Simulation summary

At the RPBE level, a single Cu adatom on W(110) with Ir in a quarter of its top layer (remark: the same calculation in r2SCAN+rVV10 missed its lab check on metal adatoms; the added element's arrangement is assumed) shows an energy of adsorption from the free atom (negative for stable adsorption) of -3.022 eV.
According to PBEsol on r²SCAN geometries, cobalt on the zirconium site (CoZr) in ZrN (zirconium(III) nitride) in Fm-3m (remark: not checked against measurements) has a Co impurity formation energy, referenced to bulk Co and bulk Zr of 4.51 eV.
At the r2SCAN meta-GGA level, Ga3Pt2 in P-3m1 shows a unit cell dimension a of 4.245 Å and a length of lattice vector c of 5.242 Å. Experimentally, it has a = 4.23, c = 5.18 Å (Ni2Al3 type, X-ray diffraction).
At the transition-state theory on optB88-vdW//r²SCAN+rVV10 level, the reaction [C2H5O]* + HfCp(NMe2)3 → NMe2* + [C2H5O]Hf(C5H5)(NMe2)2 (HfCp(NMe2)3 = (cyclopentadienyl)tris(dimethylamido)hafnium) at a full inhibitor layer of ethanol (bound by EtOH → C2H5O* + ½ H2; 5.7 per nm²) on bare Ru(0001) (1.57 nm² cell, gas at 10 Pa) (remark: not checked against measurements; a lower path may exist; an inhibitor lifts off the surface, over an unknown barrier; from a constrained structure, not a true saddle; with estimated vibrations) shows a log10 of the first-order rate constant for reaction of the adsorbed species, in s⁻¹, at 250 °C of -6.7.
According to HSE06 on r²SCAN geometries, an O atom (bonded to 2 In and 1 Zn at 2.00 to 2.05 Å) in amorphous InGaZnO4 of low density (5.24 g/cm³) (defect-free, quenched sample 2) (remark: such values missed their lab check; a learned potential made the glass) has a ¹⁷O C_Q of 4.77 MHz.
According to HSE06 on r²SCAN geometries, an In atom (with a share of the trapped electrons; neighbours O at 2.13, 2.16, 2.18 and 2.23 Å; nearest metal Zn at 3.03 Å; 1.96 Å from the defect) at an O vacancy (charge 0; the missing O was bonded to 3 In and 1 Zn; nearest metals Zn at 1.9 Å, In at 2.0 Å, In at 2.1 Å, In at 2.3 Å and In at 3.7 Å) in a-In–Ga–Zn–O with cation ratio In:Ga:Zn = 4:1:1 (remark: such values missed their lab check, which had only other elements; a learned potential made the glass; it may ionize in a larger cell) has a nuclear quadrupole interaction constant C_Q(¹¹⁵In) of 226 MHz and an electric field gradient asymmetry parameter of 0.69.
At the HSE06 (partly with r²SCAN force constants) + T-matrix and Boltzmann transport level, Zn on Ga's site in wurtzite GaN in P63mc (charge -1, no free-carrier scattering, 1e20 defects/cm³, averaged over directions) (remark: the same calculation in r2SCAN missed its lab check on dopants that give free carriers; the defect's scattering is probably a little low) shows a lattice thermal conductivity κL at 200 K of 310 W/m-K, a lattice thermal conductivity κL at 400 K of 138 W/m-K and a lattice thermal conductivity κL at 600 K of 90.2 W/m-K.
At the r²SCAN+rVV10//rev-vdW-DF2 level, the surface reaction CH2CCH_ads → CH2_ads + CHC_ads on NiSi2(111), Si termination (remark: not checked against measurements) shows a ΔrE for separately adsorbed species of 1.25 eV.
According to DFT (PBEsol), the band of the O-H stretch of hydrogen-bonded OH bonded to Si (the higher in wavenumber of 2 such; one mode per cell) at the reacting site before the step O-H* + SiMe3(NMe2) → O-SiMe2(NMe2)* + CH4 on amorphous SiO2 surface with 4.1 OH groups per nm² (in-plane cell area of 1.5 nm²) (remark: one small patch, and a learned potential made the glass) has an average bond length for the stretching mode of 0.991 Å.
At the r2SCAN meta-GGA level, N trapped at a vacancy of Os in AlOs in Pm-3m (N coordinated by 2 Al and 3 Os) shows a shortest nitrogen-aluminum distance of 1.81 Å, a shortest nitrogen-osmium distance of 2.08 Å, a distance from N to the nearest occupied ideal Al lattice site of 1.50 Å and a N displacement from the center of the nearest Os vacancy of 2.2 Å.
According to r²SCAN+rVV10, Ta substituting for Mo in free-standing monolayer 2H-MoS2 has a most stable charge state for EF at midgap of -1 e.
At the rev-vdW-DF2 level, the reaction Ti(CH3CH(CH3)O)N* → Ti(CH3CH(CH3)O)* + N* on N/Ti-terminated TiN(100) (remark: this method puts whole depositions too far uphill) shows a ΔrE for separately adsorbed species of 2.90 eV.
According to r²SCAN+rVV10, one Co atom on a substrate-free 1T-HfSe2 single layer with an isolated Se vacancy in the upper atomic plane of Se (at the top of the penetration barrier) (remark: the spin state depends on the k-mesh) has a Hirshfeld spin population of Co, N↑ − N↓ of 1.79 Bohr magnetons and a total magnetic moment of 1 Bohr magnetons.
According to HISS, a Si dangling bond back-bonded to three O atoms near the interface of SiO2 on Si0.5Ge0.5(001) strained to Si (3.2 Å deep in a-SiO2, measured from interface 2) (remark: one site in one model; the same calculation in HSE06 missed its lab check) has a spacing of the (q/q−1) and (q+1/q) charge transition levels, U_eff = ε(q/q−1) − ε(q+1/q), at q = 0 of 1.63 eV.
According to harmonic transition-state theory on r²SCAN+rVV10//rev-vdW-DF2, the reaction Ti(N(CH3)2)(Cp)* → Ti(N(CH3)2)* + (Cp)* on Al-terminated Al3Ti(110) (remark: the same calculation in rev-vdW-DF2 missed its lab check on barriers; the program warned about an electronic state) has a log10(k1/s⁻¹), forward step, T = 200 °C of -11.0, a log10(k1/s⁻¹), forward step, T = 300 °C of -6.7, a log10(k1/s⁻¹), forward step, T = 400 °C of -3.6 and a 300 °C reverse rate constant per site at unit coverages, log10(k/s⁻¹) of 5.0.
According to rev-vdW-DF2, an adlayer of chd on Rh(111) (1.01 nm² cell, chd: 1,3-cyclohexadiene) (remark: at best metastable in rev-vdW-DF2; a forced packing, past saturation) has a work function for an areal density of 5.0 adsorbates per nm² of 3.77 eV and an adsorbate Bader charge, averaged over the adlayer, at 5.0 adsorbates/nm² of -0.22 e.
At the scalar-relativistic r²SCAN level, an isolated pair of neutral Ni and Pd atoms (lowest electronic state found, spin-unrestricted) shows a number of unpaired electrons (nα − nβ) at r = 0.8 Å of 0.00, a number of unpaired electrons (nα − nβ) at r = 0.9 Å of 0.00, a number of unpaired electrons (nα − nβ) at r = 1 Å of 0.00, a number of unpaired electrons (nα − nβ) at r = 1.3 Å of 0.00, a number of unpaired electrons (nα − nβ) at r = 1.4 Å of 0.00 and a number of unpaired electrons (nα − nβ) at r = 1.5 Å of 2.
According to PBE0-D3(BJ), gaseous [Mg(NEtMe)2]2 has an electric dipole moment of 0.01 D, an energy of the highest occupied molecular orbital of -5.02 eV, a theoretical frontier orbital energy gap of 4.63 eV, a ZPVE of 1154.4 kJ mol⁻¹, a standard entropy S° at 298 K of 731 J/(mol K) and a calculated harmonic wavenumber of the strongest IR absorption band of 2921 cm⁻¹.
At the HSE06 hybrid DFT level, a titanium–oxygen defect pair (Ti(In)–O(i)) in c-diindium trioxide (ground-state structure at each charge state q) (remark: not checked against measurements) shows a (2+/+) double donor level above the valence band of 0.49 eV, a pressure coefficient of the (+2/+1) charge transition level with respect to the valence band edge of -24 meV/GPa and a ∂(E_CBM − ε(+2/+1))/∂P of 61 meV/GPa.
According to DFT (PBEsol), an individual Cu ad-atom on Cu(111) whose topmost layer has one in four atoms replaced by In (remark: not checked against measurements; the added element's arrangement is assumed) has a hopping barrier along the easiest diffusion direction of 0.494 eV and a barrier for replacement of a surface-layer atom by the adatom (exchange process) of 0.869 eV.
At the transition-state theory on HSE06-D3(BJ)//r²SCAN+rVV10 level, the reaction OH* + triazole → C2H2N3* + H2O (triazole = 1,2,4-triazole) on OH-terminated amorphous Al2O3 (7.2 OH nm⁻²) (1.11 nm² periodic slab, gas held at 10 Pa) (remark: r2SCAN+rVV10 missed its lab check on sticking probabilities; a lower path may exist; includes a surface proton's move; one patch of a glass that a learned potential made; other bonds change too; the slab has a lower form) shows an activation energy of the reaction from the adsorbed state, from the local Arrhenius slope at 250 °C of 1.07 eV and a log10 of the first-order rate constant for reaction of the adsorbed species, in s⁻¹, at 250 °C of 1.8.
At the r²SCAN-D4//rev-vdW-DF2 level, gaseous ZnC11H27N3O in the saturated vapor over solid Zn2(C10H24N3O)2(Me)2 (C10H24N3O has SMILES CN(C)CC([O-])(CN(C)C)CN(C)C) (molecular crystal, sp. gr. P21/c, Z(primitive) = 2) (remark: the same calculation in rev-vdW-DF2 missed its lab check on differences between like compounds; melting and decomposition are ignored; this method overstates metal-organics' vapor pressures, on average over tenfold) shows a yi at T_sat(1 Torr) of 0.023.
At the optB88-vdW//rev-vdW-DF2 level, D022 vanadium trialuminide in I4/mmm (remark: not checked against measurements) shows a Gibbs formation energy at 200 °C, harmonic phonons of -0.244 eV/atom, a Gibbs formation energy at 300 °C, harmonic phonons of -0.236 eV/atom and a Gibbs formation energy at 400 °C, harmonic phonons of -0.228 eV/atom.
At the transition-state theory on rev-vdW-DF2//r²SCAN+rVV10 (no better than guessing on published processes) level, the initial uptake of tetrakis(dimethylamido)molybdenum after the inhibitor butanethiol (100 Pa; a layer with a one-molecule gap in each cell wherever it stays) on pristine TiN(100) against an amorphous SiO2 surface carrying 4.1 OH groups per nm² (partial pressure of the precursor: 10 Pa) (remark: this method missed its lab check on sticking probabilities; first steps on ideal surfaces, not a film's selectivity; one patch of a glass that a learned potential made; the slab has a lower form; this approach missed its lab check on selectivity; uptake on SiO2 may be too high; uptake on TiN(100) is rough) shows a log10(rate on TiN(100) / rate on SiO2) at 150 °C of -52.4, a log10(rate on TiN(100) / rate on SiO2) at 250 °C of -44.4 and a log10(rate on TiN(100) / rate on SiO2) at 350 °C of -39.0.
At the ωB97X-D3(BJ) level, gaseous GaBr3⁺ (doublet, cation of: gallium tribromide) shows a Hirshfeld partial charge on gallium of 0.57 e, a minimum Hirshfeld atomic charge q(Br) of 0.06 e, a most positive Hirshfeld charge on a single Br atom of 0.19 e, a Hirshfeld atomic spin population of gallium of 0.01, a lowest Hirshfeld spin population on a single Br atom of 0.00 and a highest Hirshfeld-partitioned spin population at a single Br center of 0.50.
According to HSE06 hybrid DFT, amorphous In_5Si_1O_x (remark: a learned potential made the glass; not checked against measurements) has an In contribution to the valence band maximum of 5 %, a Si contribution to the valence band maximum of 0 % and an O contribution to the valence band maximum of 95 %.
According to HSE06 hybrid DFT, Ge on Zr's site in monoclinic ZrO2 in P21/c (charge -1, spin 1/2, about C1 symmetry) (remark: this charge is never the stable one) has a spin population summed over all Ge atoms of 0.49 electrons, a spin population summed over all O atoms of 0.46 electrons and a spin population summed over all Zr atoms of 0.05 electrons.
According to ωB97M-V//ωB97X-D3(BJ), the gas-phase dissociative electron attachment e⁻ + TiCpH3 → TiCpH2⁻ + H (remark: not checked against measurements; unsure, as CCSD(T) disagrees) has a thermodynamic threshold energy at 0 K of 1.30 eV.
According to r²SCAN + Kubo-Greenwood on PBEsol geometries, randomly placed Si atoms on Nb sites in NbSi2 in P6222 (5.8 per 100 lattice sites, or 17% of the Nb sites, atoms at rest, averaged over directions) (remark: not checked against measurements; many defects may have changed form on relaxing) has a ρ_res of 196 uOhm cm and a ρ_res/c (c = defect concentration) of 34 μΩ cm per % of sites.
At the r²SCAN+rVV10 level, Cl2(ads) on clean Ta(110) (coverage 0.81 per nm², reacted: split into 2 × Cl (on Ta), 1 Cl-Cl bond opened) shows a length of the shortest adsorbate-to-surface Cl-Ta bond of 2.55 Å.
At the r²SCAN+rVV10 level, a free-standing rutile (P42/mnm) GeO2(101) slab with 7 cation layers (before adsorption) (remark: not checked against measurements; the k-mesh can miss a band edge) shows an average bulk-based EA of the two surfaces of 5.29 eV.
According to LC-ωPBE-D3(BJ)/SMD//B3LYP-D4, the aqueous reaction H3PO4 + Si(OH)2(GeH3)2 → Si(OH)2(GeH3)(OP(O)(OH)2) + GeH4 (undissociated molecules at 1 mol/L in pure water, no explicit solvent) (remark: checked against only a few measurements) has a ΔG of reaction (25 °C) of -100.4 kJ mol⁻¹.